| Formula | Case | Functional | Remark | Segregation energy, E_seg = E(segregated) − E(most stable site in bulk Mo) [eV] |
|---|---|---|---|---|
| bcc Mo Σ23 asymmetric GB (40.5°, (5 -14 3)/(-5 -13 6)) with an interstitial C atom | site 52 of 82, sorted from most to least stable with an ML potential, 0.66 solute atoms nm⁻² | r²SCAN | not checked against measurements | -0.94 |